rock-salt TiN (space group Fm-3m), (001) surface, 4.2 Å film
functional: LDA
workfunction: 3.0 eV
experimental value: TiN (Fm-3m): work function 3.74 eV

Sr2HfRuO6 (space group I4/m, #87)
functional: MACE-MPA-0 (machine-learned potential)
minimum optical phonon frequency ω_min at the Γ point (imaginary modes negative): -36.35 1/cm

VPt3Se8 (space group P-3m1, #164), 2D slab, 1 monolayer
functional: PBE+D3(BJ)
workfunction: 5.3 eV

BaSrZnWO6 (space group F-43m, #216)
functional: LDA
remark: doubtful: the cell and its end members may not have kept one structure
energy of mixing ΔE_mix (reference states: Sr2ZnWO6 and Ba2ZnWO6, both in space group Fm-3m): 5.085 meV atom⁻¹